Computed values

[r²SCAN] CdSnSSe (P-6m2) (remark: doubtful: the gap is so narrow that the bands may be inverted): hole mass (harmonic mean over directions) = 0.290 m_e
[r2SCAN+D3(BJ)-ATM] hexagonal CaInAsO (P6_3mc): hole mass (harmonic mean over directions) = 0.250 m_e
[r²SCAN] trigonal YAgSe2 (P-3m1): hole mass (harmonic mean over directions) = 0.349 m_e
[r²SCAN] monoclinic ordered Cs0.5Rb0.5BiS2 (C2) (remark: doubtful): hole mass (harmonic mean over directions) = 5.321 m_e
[r²SCAN] tetragonal ordered AlAs0.2Sb0.8 (I-4): hole mass (harmonic mean over directions) = 0.215 m_e
[PBEsol] SrHg3F8 (Pm-3m) (remark: doubtful): hole mass (harmonic mean over directions) = 2.451 m_e
[r2SCAN+D3(BJ)-ATM] tetragonal Cs2VOF5 (I4mm) (remark: doubtful): hole mass (harmonic mean over directions) = 6.065 m_e
[r²SCAN] Na2TaBiO6 (R3): hole mass (harmonic mean over directions) = 3.703 m_e
[r2SCAN+SOC] monoclinic ordered In0.75Al0.25Sb0.5As0.5 (C2): hole mass (harmonic mean over directions) = 0.064 m_e
[r2SCAN+rVV10] trigonal CaBi2O6 (P-31m): hole mass (harmonic mean over directions) = 3.605 m_e
[r²SCAN] rhombohedral Y2Sc3N5 (R3m) (remark: doubtful): hole mass (harmonic mean over directions) = 1.785 m_e
[r²SCAN] tetragonal Li6S2Se (I4/mmm): hole mass (harmonic mean over directions) = 0.748 m_e
[WC] PbMgCd2Zn2Se6 (Cm) (remark: doubtful: this method may have relaxed the cell to another structure than the given one): hole mass (harmonic mean over directions) = 1.091 m_e
[r²SCAN] monoclinic Li5HBr3F (Cm) (remark: doubtful): hole mass (harmonic mean over directions) = 0.896 m_e
[PBEsol] rhombohedral Ba4N2FI (R-3m): hole mass (harmonic mean over directions) = 2.271 m_e, shear modulus (Hill average) = 21.08 GPa, Young's modulus (Hill average) = 54.86 GPa, elastic constant C11 = 76.51 GPa, elastic constant C12 = 31.78 GPa
[HLE17] Mg2GeO4 (P-3m1): hole mass (harmonic mean over directions) = 3.784 m_e
[r2SCAN+D3(BJ)-ATM] rhombohedral ordered Sr1.5Ca0.5NF (R-3m) (remark: doubtful): hole mass (harmonic mean over directions) = 2.290 m_e
[rev-vdW-DF2] tetragonal K2CdGeS4 (I-4): hole mass (harmonic mean over directions) = 0.854 m_e
[PBEsol] tetragonal K2BaS2 (I4/mmm): hole mass (harmonic mean over directions) = 6.817 m_e
[r²SCAN] Ba4Cu2AsP (P2/m) (remark: doubtful: two programs disagree under PBEsol): hole mass (harmonic mean over directions) = 1.879 m_e
[r2SCAN+D3(BJ)-ATM] Cu2InGaO4 (Pmma) (remark: doubtful): hole mass (harmonic mean over directions) = 2.973 m_e
[r²SCAN] rhombohedral ordered Cd0.5Zn0.5Al0.5In1.5O4 (R3m) (remark: doubtful): hole mass (harmonic mean over directions) = 1.347 m_e
[PBEsol] Li3ClIBr (Cc) (remark: doubtful): hole mass (harmonic mean over directions) = 1.528 m_e
[r2SCAN+rVV10] Sn2PtSe6 (P-31m): hole mass (harmonic mean over directions) = 0.377 m_e
[r²SCAN] monoclinic PbZn3SSe3 (Cm): hole mass (harmonic mean over directions) = 0.688 m_e
[HSE06] rhombohedral KHI2 (R-3m) (remark: doubtful): hole mass (harmonic mean over directions) = 1.017 m_e
[SOGGA] monoclinic ordered AlSiAs0.5P0.5 (Cm): hole mass (harmonic mean over directions) = 0.260 m_e
[SG4] orthorhombic Rb3AuCl2 (Immm): hole mass (harmonic mean over directions) = 1.506 m_e
[PBEsol] cubic Sn3P4 (P-43m): hole mass (harmonic mean over directions) = 0.371 m_e, shear modulus (Hill average) = 29.46 GPa, Young's modulus (Hill average) = 72.06 GPa, elastic constant C11 = 69.86 GPa, elastic constant C12 = 30.10 GPa
[PBEsol] monoclinic YScGa2N4 (C2/m): hole mass (harmonic mean over directions) = 0.552 m_e
[PBEsol] tetragonal YSc2InN4 (P4/mmm) (remark: doubtful): hole mass (harmonic mean over directions) = 0.549 m_e
[MS1] tetragonal BaGeF4 (P4/mmm): hole mass (harmonic mean over directions) = 2.399 m_e